Calculated properties

Formula & System & Functional & Remark & Thermodynamically stable charge state for E_F at the In0.5Ga0.5As valence band maximum [e] & Equilibrium charge state with E_F at the conduction band edge of In0.5Ga0.5As [e] \\
\hline
interstitial H atom near the interface of Al2O3 with In0.5Ga0.5As(110) & 8.0 Å into the In0.5Ga0.5As from interface 2, the lower (110) face of In0.5Ga0.5As against Al2O3, bonded to 1 As at charge +1, bonded to 1 Ga at charge -1 & TASK & one site in one model; shallow levels aren't counted & 1 & -1 \\